hybrid DFT (HSE06) gives Fe3Pt2Pd (P4/mmm) (spins up-up-down) a calculated band gap of 0.00 eV.